According to DFT-PBEsol, CaSeF6 (C2/m) has a formation energy from the elements of -2.54 eV per atom.
According to DFT-PBEsol, Hf2MnIr2NiAl2 (P-4m2) has a formation energy from the elements of -0.74 eV per atom.
According to PET-OMat-S (machine-learned potential), TaNb3Co2Si4 (C2) has a formation energy from the elements of -0.69 eV per atom.
According to DFT-PBEsol, Ti4CoAg3 (P4/mmm) (remark: doubtful: it relaxed to a cell whose proportions differ from the given one's by over 8%) has a formation energy from the elements of -0.06 eV per atom.
At the rSCAN level, Fr3KBr4 (Cmmm) (remark: doubtful: it includes the strain energy of another functional's geometry) shows a formation energy from the elements of -1.97 eV per atom.
At the RPA@r2SCAN level, HgN2 (C2/m) shows a formation energy from the elements of 0.05 eV per atom.
According to SCAN+rVV10, KCd2Hg2As3 (R-3m) (remark: doubtful: it includes the strain energy of another functional's geometry) has a formation energy from the elements of -0.20 eV per atom.
According to SevenNet-0 (machine-learned potential), Mg2Hf7O16 (R-3) has a formation energy from the elements of -3.36 eV per atom.
According to mBEEF, SrCaSb (I4/mmm) (remark: doubtful: it includes the strain energy of another functional's geometry) has a formation energy from the elements of -1.01 eV per atom.
According to PBEsol+D3, InPS3Se (P1) (remark: doubtful: it includes the strain energy of another functional's geometry) has a formation energy from the elements of -0.40 eV per atom.
At the DFT-HSE06 level, TaNbZr2Ti4As4 (Amm2) (remark: doubtful: it includes the strain energy of another functional's geometry) shows a formation energy from the elements of -0.92 eV per atom.
At the DFT-r2SCAN level, yttrium monoselenide (F-43m) shows a formation energy from the elements of -1.61 eV per atom.
According to DFT (LDA), Cs2CaPb2Te4 (C2/m) (remark: doubtful: it includes the strain energy of another functional's geometry) has a formation energy from the elements of -0.86 eV per atom.
At the DFT-r2SCAN level, CoNiGe2Si2 (R3m) shows a formation energy from the elements of -0.23 eV per atom.
At the PET-OMat-S (machine-learned potential) level, ZrPt2Ni (I4/mmm) shows a formation energy from the elements of -0.84 eV per atom.
According to DFT-HSE06, Ba2GaAgO4 (P4/mmm) has a formation energy from the elements of -2.02 eV per atom.
At the MACE-MPA-0 (machine-learned potential) level, ordered TiCo2In0.5Al0.5 (P4/mmm) shows a formation energy from the elements of -0.35 eV per atom.
At the DFT-PBEsol level, In4Pd6SnPb (C2/m) shows a formation energy from the elements of -0.44 eV per atom.
According to DFT-r2SCAN, Mo2NbW5 (Cmmm) has a formation energy from the elements of -0.03 eV per atom.
According to PET-OMat-S (machine-learned potential), AgNiAl2 (Pmma) has a formation energy from the elements of -0.33 eV per atom.
According to r2SCAN+rVV10, CoPtIr2Si4 (Pm) (remark: doubtful: it includes the strain energy of another functional's geometry) has a formation energy from the elements of -0.67 eV per atom.
According to r2SCAN+D3(BJ), Cd2SnZnO4 (Imm2) (remark: doubtful: it includes the strain energy of another functional's geometry) has a formation energy from the elements of -1.12 eV per atom.
At the MACE-MPA-0 (machine-learned potential) level, ZrWGe (P4/nmm) shows a formation energy from the elements of -0.47 eV per atom.
According to SevenNet-l3i5 (machine-learned potential), Fe5CoPt6 (Immm) has a formation energy from the elements of -0.24 eV per atom.
According to DFT-r2SCAN, CoIrAl (F-43m) has a formation energy from the elements of -0.21 eV per atom.
At the r2SCAN+rVV10 level, PbNb6O16 (Amm2) shows a formation energy from the elements of -2.80 eV per atom.
At the MACE-MPA-0 (machine-learned potential) level, Cu2MnGaSe4 (I-42m) shows a formation energy from the elements of -0.42 eV per atom.
At the DFT-PBEsol level, Cd2HgBeTe4 (Cm) shows a formation energy from the elements of -0.27 eV per atom.
According to DFT-PBEsol, Ru2Ni3 (Immm) has a formation energy from the elements of 0.12 eV per atom.
At the DFT-r2SCAN level, Pb3Be4S3Te4 (R3m) shows a formation energy from the elements of -0.45 eV per atom.
At the DFT-r2SCAN level, ScCr2AlO6 (R3) shows a formation energy from the elements of -2.97 eV per atom.
At the DFT-HSE06 level, KTlBr2 (R-3m) shows a formation energy from the elements of -1.45 eV per atom.